First-principles data

wurtzite gallium(III) nitride (P6<sub>3</sub>mc), Be<sub>Ga</sub>–Zn<sub>Ga</sub> complex, M<sub>tot</sub> = 1 μ_B at q = -1, M<sub>tot</sub> = 0 μ_B at q = -2
functional: DD-r2SCAN + one-dimensional multiphonon theory with HSE06 coupling
remark: the pair isn't bound at some charges; such values missed their lab check badly, and real capture can be far faster
direct NMP electron capture cross section, 300 K, charge state -1: 1.6e-23 cm²

α-cristobalite SiO2(101) with 4.9 single silanols per nm², band of the bend of OH bonded to Si (the higher in wavenumber of 2 such; one mode per cell) at the reacting site after the step O-H* + SiMe3(NEt2) → O-SiMe2(NEt2)* + CH4, 1.6 nm² cell
functional: rev-vdW-DF2
remark: not checked against measurements; the product may have lower forms
infrared intensity I<sub>⊥</sub> (per cell, field perpendicular to the surface plane): 35 km/mol

iridium dioxide (IrO<sub>2</sub>) (P4<sub>2</sub>/mnm), C<sub>i</sub>, metastable kick-out configuration, C on an O site with that O pushed out, coordinated by 1 O, O relaxed off-lattice, 0.46 Å from nearest ideal O site
functional: r2SCAN
Bader charge on C: 0.60 e
V<sub>Bader</sub>(C): 7.1 Å^3

P21/c monoclinic ZrO<sub>2</sub> with 6.25% Al and 3.12% Si cation-site substitution and 1.56% compensating O-site vacancies, 0 GPa, Zr<sub>29</sub>Al<sub>2</sub>SiO<sub>63</sub> quasirandom supercell, single configuration
functional: PBEsol
remark: not checked against measurements; the polar phase is strongly distorted; the monoclinic phase is strongly distorted
ΔE relative to the polar Pca2_1 phase: -32.5 meV per formula unit

hydroxylated α-phase Al<sub>2</sub>O<sub>3</sub>(0001) at 15.3 bridging OH per nm², reaction O-H* + SiHMe(OEt)2 → O-SiHMe(OEt)* + EtOH (first ligand exchange), 1.37 nm² supercell
functional: HSE06-D3(BJ)//r2SCAN+rVV10
remark: r2SCAN+rVV10 missed its lab check on barriers; a higher saddle may lie on the way
transition-state energy above the adsorbed reactants: 1.07 eV
E<sub>TS</sub> relative to the separated reactants: 0.06 eV
E(TS) − E(adsorbed products): 1.22 eV
overall activation energy (maximum energy increase from any state to any later state, including desorption): 1.07 eV

monoclinic ZrO2 (P21/c), C on O's site next to Ge on Zr's site, charge -1, spin 1/2, on the O site with 4 Zr at a mean 2.21 Å, about C1 symmetry, nucleus: Zr with 6 O at 2.07 to 2.29 Å and 1 C at 2.50 Å, 2.5 Å from the atom with the most spin
functional: r2SCAN on HSE06 geometries
remark: this charge is never the stable one; the isotropic part lacks core polarization; in a test radical the isotropic part was over 25% off the all-electron value
⁹¹Zr anisotropic hyperfine coupling constant b (A∥ = a + 2b): -1.81 MHz

Zn solute at the Ir Σ5(310)[001] STGB (fcc), solute coverage 1.07 atoms/nm²
functional: PBEsol
remark: the same calculation in r2SCAN missed its lab check
lowest segregation energy E<sub>seg</sub>,min with respect to the most stable solute site in bulk Ir (negative if bound): -0.36 eV

scission of the Hf–O linkage in Hf(OH)<sub>3</sub>–OY(OH)<sub>2</sub>(H<sub>2</sub>O) (cluster representing doped or mixed HfO<sub>2</sub>) by the HF<sub>2</sub>⁻ anion in water, extra explicit waters: 3, etchant: 1 M, path: new group binds to the metal first
functional: LC-ωPBE-D3(BJ)/SMD//B3LYP-D4
remark: this method missed its lab check; the change with temperature is unreliable; the metal has fewer neighbors than in many solids, so may react far more easily than its film; the metal may hold too few waters; ωB97M-V's barriers on metals are below measured ones; forms with a further bridge, which can be much lower, were left out
log10(k<sub>Eyring</sub>/s⁻¹) per bond at 80 °C with 1 mol/L etchant: 1.9

tetragonal STO, Au<sub>Ti</sub>, M<sub>tot</sub> = 1 μ_B at q = 0, M<sub>tot</sub> = 0 μ_B at q = -1
functional: HISS
remark: one charge is never the lowest (negative U); depends on the cell's size; may include a distortion of the host itself; such values missed their lab check
vertical emission energy for radiative capture of an electron by the defect in charge state 0: 0.50 eV
vertical photoionization energy for electron emission from charge state -1: 3.21 eV
vertical emission energy for radiative capture of a hole by the defect in charge state -1: 0.84 eV
E<sub>opt</sub> (vertical), hole photoionization to the valence band from charge 0: 3.56 eV

amorphous In2O3, In atom (neighbours O at 2.14, 2.17, 2.18, 2.25 and 2.28 Å; H at 1.85 Å; nearest metal In at 3.21 Å; 1.85 Å from the defect) at interstitial H (charge -1; as H on metal; nearest metals In at 1.9 Å, In at 2.8 Å, In at 2.8 Å, In at 3.1 Å and In at 3.5 Å)
functional: HSE06 on r2SCAN geometries
remark: such values missed their lab check, which had only other elements; a learned potential made the glass; usually not the lowest form at this charge; the sign means little, as η is near 1
¹¹⁵In quadrupolar coupling constant C_Q: 89 MHz
electric field gradient asymmetry parameter: 0.88

IGZO (InGaZnO<sub>4</sub>) (P2/m), Rh<sub>Ga</sub>, Ga and Zn ordered in rows, charge -1, spin 1/2, about Cs symmetry, nucleus: O with 2 Ga at 1.87 to 2.15 Å and 2 Zn at 1.99 Å, 3.67 Å from the atom with the most spin
functional: PBEsol on HSE06 geometries
isotropic hyperfine parameter a for ¹⁷O: -12.2 MHz
A<sub>dip</sub>(¹⁷O) (A∥ = A<sub>iso</sub> + 2A_dip): -1.27 MHz
¹⁷O quadrupole coupling constant: -2.38 MHz
net spin within the atom's Voronoi cell: 0.011 electrons

polar Pca2_1 Hf<sub>0.5</sub>Zr<sub>0.5</sub>O<sub>2</sub>(001) slab between the N faces of two TiN(111) electrodes shorted together, 8 cation planes across the film, ordered alloy, misfit taken up by straining the rock-salt TiN, abrupt single-domain approximation, P measured from cubic fluorite, 1/2 O inserted per terminal cation at the top interface, upward polarization
functional: LDA on r2SCAN+rVV10 geometries
remark: not checked against measurements; an electrode reconstructed
normal component of the electric field within the film (negative if directed against the polarisation): 2.1 MV/cm

rutile germania (P4<sub>2</sub>/mnm), Zn<sub>Ge</sub>, charge -1, spin 1/2, about D2h symmetry, nucleus: Ge with 6 O at 1.84 to 1.93 Å, 2.87 Å from the atom with the most spin, mean of 2 alike
functional: DD-PBE0 on HSE06 geometries
⁷³Ge quadrupolar coupling constant: -23.9 MHz
net spin within the atom's Voronoi cell: -0.003 electrons

hydroxylated monoclinic-phase HfO<sub>2</sub>(-111) at 2.3 terminal plus 2.3 bridging OH per nm², reaction O-H* + NbCl5 → O-NbCl4* + HCl (first ligand exchange), 1.31 nm² supercell
functional: rev-vdW-DF2//r2SCAN+rVV10
remark: not checked against measurements; a surface atom is also pulled from its site; other bonds change too
E(separated products) − E(separated reactants): -1.35 eV
gaseous product desorption energy: 0.63 eV

an O vacancy with added S near the interface of HfO2/SiO2 on Si(001), 0.1 Å into the amorphous SiO2 from interface 1, the upper (001) face of Si against SiO2
functional: r2SCAN
remark: one site in one model; shallow levels aren't counted; includes a wider rearrangement of the stack
thermodynamically stable charge state across the entire band gap of Si: 0.00 e

SiH<sub>3</sub>(NiPr<sub>2</sub>) adsorption on fluorinated rutile-phase SnO<sub>2</sub>(110) (4.7 F_t and 4.7 F_br per nm²), coverage 0.78 per nm², reacted: its Si on 2 F, rearranged, and in the adsorbate 1 Si-H bond opened and 1 N-H bond formed
functional: rev-vdW-DF2//r2SCAN+rVV10
remark: not checked against measurements; electrons probably enter the slab's conduction band, so it's sensitive to the cell and method; depends on the slab's thickness; other products may be lower
adsorption energy with surface reaction, referenced to the gas-phase molecule (exothermic negative): -3.76 eV

gas-phase dissociation AlMe2(iPr-amd)⁺ → AlMe2 + iPr-amd⁺ (rearranged), iPr-amd: N,N'-diisopropylacetamidinato
functional: ωB97M-V//ωB97X-D3(BJ)
remark: not checked against measurements
energy of dissociation at 0 K: 3.33 eV

adsorbed cobalt cluster of 5 atoms on clean monoclinic WO<sub>3</sub>(001), lowest-energy geometry found, no chemical reaction with the support
functional: r2SCAN+rVV10
remark: this method missed its lab check
energy released per atom on forming the adsorbed cluster from free gas-phase atoms (positive if exothermic): 3.62 eV
fragmentation energy into adsorbed clusters of 3 and 2 atoms: -0.45 eV

amorphous Ga-Zn oxide (Ga:Zn = 1:2), O atom (neighbours Ga at 1.89 Å (which has 4 O), Zn at 1.91 Å (3 O), Zn at 2.08 Å (4 O), Zn at 2.11 Å (4 O); 2.95 Å from the defect) at an O vacancy holding one H (charge +1; as H on metal; the missing O was bonded to 1 Ga and 2 Zn; nearest metals Ga at 1.8 Å, Zn at 1.9 Å, Zn at 2.6 Å, Zn at 3.4 Å and Ga at 3.4 Å)
functional: HSE06 ΔSCF on r2SCAN geometries
remark: not checked against measurements; a learned potential made the glass; without the cell's charged background, about 0.2 eV higher per unit of positive charge
oxygen 1s core-level binding energy minus its mean value in the film without defects: 0.69 eV

In-Ga-O in the amorphous phase (In:Ga at. ratio 1:2), O atom (neighbours Ga at 1.80 Å (which has 4 O), Ga at 1.87 Å (5 O), In at 2.19 Å (6 O); 2.49 Å from the defect) at an O vacancy (charge +2; the missing O was bonded to 2 In and 2 Ga; nearest metals In at 2.1 Å, Ga at 2.4 Å, Ga at 2.5 Å, In at 2.5 Å and Ga at 3.6 Å)
functional: r2SCAN with half a core hole
remark: such values missed their lab check; a learned potential made the glass
O K-edge XAS onset shift vs. the same atom in the defect-free structure: -0.17 eV
O K-edge XAS spectral centroid relative to that of the same atom in the absence of the defect: -0.46 eV

gallium-doped ZrO<sub>2</sub> in the polar Pca2_1 phase, Ga on 6.25% of cation sites with compensating V_O on 1.56% of O sites, film orientation (001), biaxial strain +1%, one Zr<sub>30</sub>Ga<sub>2</sub>O<sub>63</sub> SQS, switching path: uniform, via Pbcm, oxygen through the cation planes
functional: r2SCAN
remark: not checked against measurements
barrier height for polarization switching: 155.4 meV per formula unit
ΔE between final and initial polarization states, E<sub>final</sub> − E<sub>initial</sub>, with dopants kept on their original sites: 8.8 meV per formula unit
½ΔP on switching, c-axis component: 74.8 μC/cm²

gas-phase oxidative addition IrCp + H2O → IrHCp(OH)
functional: CCSD(T)//ωB97X-D3(BJ)
remark: the same calculation in ωB97M-V missed its lab check on activation energies; strong spin-orbit coupling is left out; its basis overbinds saddles with such heavy atoms, so the barrier is probably too low
Δ‡H at 298 K (triplet PES, referenced to separated reactants): -40.3 kJ mol⁻¹

reaction Ru(MeCp)2* → Ru(cyclo[C(CH2)CHCHCHCH])(MeCp)* + H* on Ru(0001) precovered with 10.1 H per nm², surface cell area 1.59 nm²
functional: harmonic transition-state theory on rev-vdW-DF2
remark: this method missed its lab check on clean surfaces' barriers; the search may have missed a lower arrangement of the layer; may be too fast, as any rise to the separated fragments isn't counted
200 °C forward rate constant, log10(k/s⁻¹): 8.0
300 °C forward rate constant, log10(k/s⁻¹): 8.9
400 °C forward rate constant, log10(k/s⁻¹): 9.5

gas-phase abstraction Ti(N(CH3)2)2Cl2 + CH3 → Ti(CH3NCH2)(N(CH3)2)Cl2 + CH4
functional: ωB97M-V//ωB97X-D3(BJ)
remark: this method missed its lab check on transition metals' reaction enthalpies
ΔH<sub>rxn</sub> at 298 K: -132.7 kJ mol⁻¹
ΔG of reaction at 100 °C and 1 bar: -132.1 kJ mol⁻¹
ΔG of reaction at 200 °C and 1 bar: -131.1 kJ mol⁻¹
ΔG of reaction at 300 °C and 1 bar: -129.9 kJ mol⁻¹
ΔG of reaction at 400 °C and 1 bar: -128.5 kJ mol⁻¹